First-principles data

| Crystal | System | Theory | ¹⁴N isotropic hyperfine coupling constant [MHz] | Nitrogen-14 anisotropic hyperfine parameter (A∥ − a)/2 [MHz] | ¹⁴N NQCC [MHz] | Quadrupole asymmetry parameter | Voronoi spin population of the atom [electrons] | s-projected spin magnetization within the atom's PAW sphere [electrons] |
|---|---|---|---|---|---|---|---|---|
| beta-silicon nitride | $\mathrm{Va_{Si}}$ defect, charge -1, spin 1/2, about C1 symmetry, nucleus: N with 2 Si at 1.69 Å, with the most spin | HSE06 hybrid DFT | 33.0 | 36.9 | 5.43 | 0.60 | 0.797 | 0.022 |